r2SCAN+rVV10 with HSE06 band edges run on R-3m NaTlO2(10-14) on F-43m InSb(100) finished: valence band offset of NaTlO2 with respect to InSb = -2.25 eV, conduction band offset of NaTlO2 with respect to InSb = -0.51 eV